DFT results

crystal; case; method; remark; result
Si30C10O55H30 supercell representing OSG (SiCOH) with 1 terminal methyl per 3 Si; reaction Si-CH3 + H2 → Si-H + CH4 of one molecule with one Si-CH3 bond, one representative site, d(Si–C) = 1.83 Å, attacked Si bound to 3 O + 1 C, leaving C to 3 H + 1 Si, ∠Si–C–X = 110°, 111°, 112°; transition-state theory on r2SCAN+rVV10; "not checked against measurements; the glass is a bond-switching model; other bonds change too; no tunnelling or back reaction"; log10 of the frequency factor in s⁻¹ at 900 °C, zero-point term included 10.2
amorphous MgSiO3; reaction Si-O + H2O → Si-OH + H-O of one molecule with one Si-O bond, at one 1.61 Å bond picked as typical, with the attacked Si bonded to 4 O, and the leaving O to 1 Si and 3 Mg at angles of 82°, 99° and 113° to the bond; transition-state theory on r2SCAN+rVV10; "not checked against measurements; a learned potential made the glass; other bonds change too; includes the molecule's move from another atom, where it may react more easily; the attacked bond doesn't fully break; no tunnelling or back reaction"; "log10 of the frequency factor in s⁻¹ at 25 °C, zero-point term included 14.2; log10 of the frequency factor in s⁻¹ at 400 °C, zero-point term included 13.6; log10 of the frequency factor in s⁻¹ at 900 °C, zero-point term included 13.4"
hydrogenated amorphous silicon carbonitride (SiCN:H) with 39% H (modelled as Si36N22C28H54); reaction Si-N + HBr → Si-Br + H-N of one molecule with one Si-N bond, at one 1.79 Å bond picked for a low product, with the attacked Si bonded to 4 N, and the leaving N to 3 Si at angles of 112° and 127° to the bond; transition-state theory on r2SCAN+rVV10; "not checked against measurements; the glass is a bond-switching model; no tunnelling or back reaction"; log10 of the frequency factor in s⁻¹ at 900 °C, zero-point term included 11.7
a-SiOCN containing 11 at.% H (Si40O40N18C10H14 cell); reaction Si-N + HCl → Si-Cl + H-N of one molecule with one Si-N bond, one representative 1.72 Å bond, attacked Si coordinated by 2 O and 2 N, leaving N by 3 Si at 122° and 127° to that bond; transition-state theory on r2SCAN+rVV10; "not checked against measurements; the glass is a bond-switching model; the attacked bond doesn't fully break; no tunnelling or back reaction"; "log10 of the frequency factor in s⁻¹ at 25 °C, zero-point term included 13.6; log₁₀ k (k in s⁻¹, from the reactant complex, 400 °C) 6.4; log10(r/s⁻¹) for the per-bond rate r at 400 °C and an equilibrium gas pressure of 1 bar -5.5; log10 of the frequency factor in s⁻¹ at 400 °C, zero-point term included 13.2; log₁₀ k (k in s⁻¹, from the reactant complex, 900 °C) 9.1; log10(r/s⁻¹) for the per-bond rate r at 900 °C and an equilibrium gas pressure of 1 bar -0.8"
porous carbon-doped oxide (SiCOH) with a methyl-to-silicon ratio of 2:3 (Si27C18O45H54 supercell); reaction Si-O + H2O → Si-OH + H-O of one molecule with one Si-O bond, attack on Si bonded to 3 O and 1 C, cleaving one typical 1.62 Å bond to O that bridges 2 Si at 141°; transition-state theory on r2SCAN+rVV10; "not checked against measurements; the glass is a bond-switching model; no tunnelling or back reaction"; log10 of the frequency factor in s⁻¹ at 900 °C, zero-point term included 11.9
a-SiBCN containing 8 at.% H (Si28B24N54C8H10 cell); reaction B-C + HF → B-F + H-C of one molecule with one B-C bond, at one 1.61 Å bond taken as typical, where the attacked boron bonds to 2 N and 1 C and the departing carbon to 1 B and 3 Si, making angles of 102°, 110° and 132° with the bond; transition-state theory on r2SCAN+rVV10; "not checked against measurements; the glass is a bond-switching model; no tunnelling or back reaction"; "log10 of the frequency factor in s⁻¹ at 25 °C, zero-point term included 14.2; log10 of the frequency factor in s⁻¹ at 400 °C, zero-point term included 13.3; log10 of the frequency factor in s⁻¹ at 900 °C, zero-point term included 13.1"
phosphosilicate glass with one P to eight Si (modelled as Si32P4O74); reaction Si-O + HBr → Si-Br + H-O of one molecule with one Si-O bond, at one 1.63 Å bond picked for a low transition state, with the attacked Si bonded to 4 O, and the leaving O to 2 Si at an angle of 126° to the bond; transition-state theory on r2SCAN+rVV10; "not checked against measurements; the glass is a bond-switching model; rough, as the saddle's unstable mode wasn't resolved; the attacked bond doesn't fully break; no tunnelling or back reaction"; log10 of the frequency factor in s⁻¹ at 900 °C, zero-point term included 12.0
silicon oxycarbide (amorphous, 9 at% C, 0 at% H, model formula Si42C10O64); reaction Si-O + NH3 → Si-NH2 + H-O of one molecule with one Si-O bond, attack on Si bonded to 3 O and 1 C, cleaving one typical 1.66 Å bond to O that bridges 2 Si at 129°; transition-state theory on r2SCAN+rVV10; "not checked against measurements; the glass is a bond-switching model; other bonds change too; includes the molecule's move from another atom, where it may react more easily; no tunnelling or back reaction"; "log10 of the frequency factor in s⁻¹ at 25 °C, zero-point term included 13.1; log₁₀ k (k in s⁻¹, from the reactant complex, 400 °C) -2.9; log10 of the frequency factor in s⁻¹ at 400 °C, zero-point term included 12.4; log₁₀ k (k in s⁻¹, from the reactant complex, 900 °C) 3.4; log10 of the frequency factor in s⁻¹ at 900 °C, zero-point term included 12.2"
amorphous Si36F8O68 representing fluorosilicate glass (SiOF) with 7 at.% F; reaction Si-F + H2 → Si-H + HF of one molecule with one Si-F bond, one typical 1.58 Å bond, first coordination shell of the target Si: 1 × F at 1.58 Å and 3 × O at 1.61, 1.61, 1.61 Å, leaving F 1-fold coordinated by Si; transition-state theory on r2SCAN+rVV10; "not checked against measurements; the glass is a bond-switching model; no tunnelling or back reaction"; "log10 of the frequency factor in s⁻¹ at 25 °C, zero-point term included 9.9; log₁₀ k (k in s⁻¹, from the reactant complex, 400 °C) -10.3; log10(r/s⁻¹) for the per-bond rate r at 400 °C and an equilibrium gas pressure of 1 bar -12.9; log10 of the frequency factor in s⁻¹ at 400 °C, zero-point term included 9.9; log₁₀ k (k in s⁻¹, from the reactant complex, 900 °C) -1.8; log10(r/s⁻¹) for the per-bond rate r at 900 °C and an equilibrium gas pressure of 1 bar -4.4"
borosilicate glass with four B to 15 Si (modelled as Si30B8O72); reaction B-O + HF → B-F + H-O of one molecule with one B-O bond, at one 1.38 Å bond picked for a low product, with the attacked B bonded to 3 O, and the leaving O to 2 B at an angle of 130° to the bond; transition-state theory on r2SCAN+rVV10; "not checked against measurements; the glass is a bond-switching model; no tunnelling or back reaction"; "log10 of the frequency factor in s⁻¹ at 25 °C, zero-point term included 13.9; log₁₀ k (k in s⁻¹, from the reactant complex, 400 °C) 6.8; log10(r/s⁻¹) for the per-bond rate r at 400 °C and an equilibrium gas pressure of 1 bar 2.9; log10 of the frequency factor in s⁻¹ at 400 °C, zero-point term included 13.0; log₁₀ k (k in s⁻¹, from the reactant complex, 900 °C) 9.1; log10(r/s⁻¹) for the per-bond rate r at 900 °C and an equilibrium gas pressure of 1 bar 4.1"
B- and P-doped silica glass with B:P:Si = 3:2:14 (simulated as Si28B6P4O75); reaction B-O + NH3 → B-NH2 + H-O of one molecule with one B-O bond, at one B–O–Si linkage of 149° chosen for a low-energy product, scissile bond 1.36 Å, 3 O around the attacked B, 1 B and 1 Si around the leaving O; transition-state theory on r2SCAN+rVV10; "not checked against measurements; the glass is a bond-switching model; no tunnelling or back reaction"; log10 of the frequency factor in s⁻¹ at 900 °C, zero-point term included 13.7
Si22C22O33H66 supercell representing low-k OSG (SiCOH) with one terminal methyl per Si; reaction Si-CH3 + H2O → Si-OH + CH4 of one molecule with one Si-CH3 bond, attack on Si bonded to 3 O and 1 C, cleaving one 1.84 Å bond to C that carries 3 H and 1 Si, at 111°, 111° and 112° to that bond, site chosen for low TS energy; transition-state theory on r2SCAN+rVV10; "not checked against measurements; the glass is a bond-switching model; no tunnelling or back reaction"; log10 of the frequency factor in s⁻¹ at 900 °C, zero-point term included 12.2
hydrogenated amorphous carbon (a-C:H, 36 at.% H, C96H54 cell); reaction C=C + HF → C(F)-CH of one molecule with one C=C bond, at one 1.35 Å bond picked as typical, with the attacked C bonded to 3 C, and the double bond's other C to 1 H and 2 C at angles of 120° and 124° to the bond; transition-state theory on r2SCAN+rVV10; "not checked against measurements; the glass is a bond-switching model; no tunnelling or back reaction"; "log10 of the frequency factor in s⁻¹ at 25 °C, zero-point term included 12.7; log₁₀ k (k in s⁻¹, from the reactant complex, 400 °C) -3.6; log10(r/s⁻¹) for the per-bond rate r at 400 °C and an equilibrium gas pressure of 1 bar -6.9; log10 of the frequency factor in s⁻¹ at 400 °C, zero-point term included 12.2; log₁₀ k (k in s⁻¹, from the reactant complex, 900 °C) 2.9; log10(r/s⁻¹) for the per-bond rate r at 900 °C and an equilibrium gas pressure of 1 bar -1.4"
amorphous silicon nitride with 20 at.% incorporated H (SiN:H, simulated as Si44N62H26); reaction Si-H + H2S → Si-SH + H2 of one molecule with one Si-H bond, one 1.47 Å bond chosen for a low-energy saddle point, first coordination shell 1 H + 3 N around the attacked Si and 1 Si around the leaving H; transition-state theory on r2SCAN+rVV10; "not checked against measurements; the glass is a bond-switching model; other bonds change too; no tunnelling or back reaction"; log10 of the frequency factor in s⁻¹ at 900 °C, zero-point term included 12.0
hydrogenated amorphous SiC with 42 atomic percent hydrogen (simulated as Si40C44H60); reaction Si-H + HF → Si-F + H2 of one molecule with one Si-H bond, for one reaction site picked to give a low-energy product, where H bonded to 1 Si is displaced from Si bonded to 1 H and 3 C, breaking a 1.5 Å bond; transition-state theory on r2SCAN+rVV10; "not checked against measurements; the glass is a bond-switching model; no tunnelling or back reaction"; "log10 of the frequency factor in s⁻¹ at 25 °C, zero-point term included 13.4; log₁₀ k (k in s⁻¹, from the reactant complex, 400 °C) 1.6; log10(r/s⁻¹) for the per-bond rate r at 400 °C and an equilibrium gas pressure of 1 bar -1.6; log10 of the frequency factor in s⁻¹ at 400 °C, zero-point term included 12.7; log₁₀ k (k in s⁻¹, from the reactant complex, 900 °C) 6.1; log10(r/s⁻¹) for the per-bond rate r at 900 °C and an equilibrium gas pressure of 1 bar 1.7"
SiO2 (amorphous); reaction Si-O + HF → Si-F + H-O of one molecule with one Si-O bond, for one 1.62 Å Si–O bond chosen for its low-energy transition state, attacked Si coordinated by 4 O, leaving O by 2 Si, Si–O–Si angle 128°; transition-state theory on r2SCAN+rVV10; "not checked against measurements; a learned potential made the glass; the highest of 2 saddles; no tunnelling or back reaction"; "log10 of the frequency factor in s⁻¹ at 25 °C, zero-point term included 13.1; log₁₀ k (k in s⁻¹, from the reactant complex, 400 °C) 5.7; log10(r/s⁻¹) for the per-bond rate r at 400 °C and an equilibrium gas pressure of 1 bar 2.1; log10 of the frequency factor in s⁻¹ at 400 °C, zero-point term included 12.3; log₁₀ k (k in s⁻¹, from the reactant complex, 900 °C) 8.2; log10(r/s⁻¹) for the per-bond rate r at 900 °C and an equilibrium gas pressure of 1 bar 3.6"
amorphous organosilicate dielectric (SiCOH) with a CH2 bridge fraction of 0.25 (model composition Si32C16O48H32); reaction Si-C + H2 → Si-H + H-C of one molecule with one Si-C bond, one representative site, d(Si–C) = 1.87 Å, attacked Si bound to 1 O + 3 C, leaving C to 2 H + 2 Si, ∠Si–C–X = 109°, 110°, 116°; transition-state theory on r2SCAN+rVV10; "not checked against measurements; the glass is a bond-switching model; other bonds change too; no tunnelling or back reaction"; log10 of the frequency factor in s⁻¹ at 900 °C, zero-point term included 10.0
amorphous TiO2; reaction Ti-O + H2O → Ti-OH + H-O of one molecule with one Ti-O bond, at one 1.92 Å bond picked for a low transition state, with the attacked Ti bonded to 5 O, and the leaving O to 3 Ti at angles of 105° and 114° to the bond; transition-state theory on r2SCAN+rVV10; "not checked against measurements; a learned potential made the glass; other bonds change too; the attacked bond doesn't fully break; no tunnelling or back reaction"; "log10 of the frequency factor in s⁻¹ at 25 °C, zero-point term included 14.5; log10 of the frequency factor in s⁻¹ at 400 °C, zero-point term included 13.5; log10 of the frequency factor in s⁻¹ at 900 °C, zero-point term included 13.3"
Si4O5N2 (amorphous); reaction Si-N + NH3 → Si-NH2 + H-N of one molecule with one Si-N bond, one representative 1.76 Å bond, attacked Si coordinated by 3 O and 1 N, leaving N by 3 Si at 111° and 119° to that bond; transition-state theory on r2SCAN+rVV10; "not checked against measurements; a learned potential made the glass; a higher saddle may lie on the way; no tunnelling or back reaction"; log10 of the frequency factor in s⁻¹ at 900 °C, zero-point term included 12.4
amorphous Si40O70 (SiOₓ, x = 1.75); reaction Si-O + H2O → Si-OH + H-O of one molecule with one Si-O bond, at one 1.64 Å bond picked for a low transition state and for a low product, with the attacked Si bonded to 3 O and 1 Si, and the leaving O to 2 Si at an angle of 139° to the bond; transition-state theory on r2SCAN+rVV10; "not checked against measurements; the glass is a bond-switching model; no tunnelling or back reaction"; log10 of the frequency factor in s⁻¹ at 900 °C, zero-point term included 11.5
amorphous SiOₓ with x = 1.5 (modelled as Si44O66); reaction Si-O + H2O → Si-OH + H-O of one molecule with one Si-O bond, at one 1.63 Å bond picked as typical, with the attacked Si bonded to 4 O, and the leaving O to 2 Si at an angle of 156° to the bond; transition-state theory on r2SCAN+rVV10; "not checked against measurements; the glass is a bond-switching model; no tunnelling or back reaction"; "log10 of the frequency factor in s⁻¹ at 25 °C, zero-point term included 12.9; log₁₀ k (k in s⁻¹, from the reactant complex, 400 °C) -1.3; log10(r/s⁻¹) for the per-bond rate r at 400 °C and an equilibrium gas pressure of 1 bar -5.1; log10 of the frequency factor in s⁻¹ at 400 °C, zero-point term included 11.9; log₁₀ k (k in s⁻¹, from the reactant complex, 900 °C) 4.0; log10(r/s⁻¹) for the per-bond rate r at 900 °C and an equilibrium gas pressure of 1 bar -0.8"
amorphous Al2O3; reaction Al-O + NH3 → Al-NH2 + H-O of one molecule with one Al-O bond, at one 1.88 Å bond picked for a low transition state, with the attacked Al bonded to 5 O, and the leaving O to 3 Al at angles of 94° and 131° to the bond; transition-state theory on r2SCAN+rVV10; "not checked against measurements; a learned potential made the glass; other bonds change too; includes the molecule's move from another atom, where it may react more easily; the attacked bond doesn't fully break; no tunnelling or back reaction"; "log10 of the frequency factor in s⁻¹ at 25 °C, zero-point term included 15.2; log10 of the frequency factor in s⁻¹ at 400 °C, zero-point term included 14.1; log10 of the frequency factor in s⁻¹ at 900 °C, zero-point term included 13.7"
silicon-rich hydrogenated amorphous silicon nitride (SiN:H) with 13% H (modelled as Si52N56H16); reaction Si-H + HF → Si-F + H2 of one molecule with one Si-H bond, at one 1.49 Å bond picked for a low transition state, with the attacked Si bonded to 1 H, 2 N and 1 Si, and the leaving H to 1 Si; transition-state theory on r2SCAN+rVV10; "not checked against measurements; the glass is a bond-switching model; no tunnelling or back reaction"; log10 of the frequency factor in s⁻¹ at 900 °C, zero-point term included 12.6
OH-containing amorphous SiO2 (OH/Si molar ratio 1/6, cell composition Si36O75H6); reaction Si-O + HCl → Si-Cl + H-O of one molecule with one Si-O bond, for one 1.64 Å Si–O bond chosen for its low-energy transition state, attacked Si coordinated by 4 O, leaving O by 2 Si, Si–O–Si angle 125°; transition-state theory on r2SCAN+rVV10; "not checked against measurements; the glass is a bond-switching model; the highest of 2 saddles; rough, as the saddle's unstable mode wasn't resolved; a higher saddle may lie on the way; no tunnelling or back reaction"; log10 of the frequency factor in s⁻¹ at 900 °C, zero-point term included 11.1
amorphous LaAlO3; reaction La-O + NH3 → La-NH2 + H-O of one molecule with one La-O bond, at one 2.33 Å bond picked as typical, with the attacked La bonded to 7 O, and the leaving O to 1 Al and 2 La at angles of 98° and 131° to the bond; transition-state theory on r2SCAN+rVV10; "not checked against measurements; a learned potential made the glass; other bonds change too; no tunnelling or back reaction"; "log10 of the frequency factor in s⁻¹ at 25 °C, zero-point term included 14.5; log10 of the frequency factor in s⁻¹ at 400 °C, zero-point term included 13.6; log10 of the frequency factor in s⁻¹ at 900 °C, zero-point term included 13.4"
Si46N32C26H28 model of a-SiCN:H at 21 at% H; reaction Si-N + HF → Si-F + H-N of one molecule with one Si-N bond, at one Si–N bond (1.81 Å) chosen for its low-lying transition state, where the attacked Si has 2 N and 2 C neighbors and the leaving N has 3 Si, at 95° and 130° to the bond; transition-state theory on r2SCAN+rVV10; "not checked against measurements; the glass is a bond-switching model; the highest of 2 saddles; no tunnelling or back reaction"; "log10 of the frequency factor in s⁻¹ at 25 °C, zero-point term included 11.5; log10 of the frequency factor in s⁻¹ at 400 °C, zero-point term included 12.1; log10 of the frequency factor in s⁻¹ at 900 °C, zero-point term included 12.3"
a-Si:H with 10 at.% H (H12Si108 model); reaction Si-Si + HF → Si-F + H-Si of one molecule with one Si-Si bond, at one reaction site screened for a low transition-state energy, with a 2.49 Å bond, first shell of attacked Si: 4 Si, of leaving Si: 4 Si at 82°, 111° and 132° from that bond; transition-state theory on r2SCAN+rVV10; "not checked against measurements; a learned potential made the glass; other bonds change too; the highest of 2 saddles; no tunnelling or back reaction"; "log10 of the frequency factor in s⁻¹ at 25 °C, zero-point term included 14.5; log₁₀ k (k in s⁻¹, from the reactant complex, 400 °C) 7.2; log10 of the frequency factor in s⁻¹ at 400 °C, zero-point term included 13.2; log₁₀ k (k in s⁻¹, from the reactant complex, 900 °C) 9.4; log10 of the frequency factor in s⁻¹ at 900 °C, zero-point term included 12.8"
Si2N2O (amorphous); reaction Si-N + HF → Si-F + H-N of one molecule with one Si-N bond, one representative 1.75 Å bond, attacked Si coordinated by 1 O and 3 N, leaving N by 3 Si at 87° and 134° to that bond; transition-state theory on r2SCAN+rVV10; "not checked against measurements; a learned potential made the glass; other bonds change too; the highest of 3 saddles; no tunnelling or back reaction"; log10 of the frequency factor in s⁻¹ at 900 °C, zero-point term included 12.2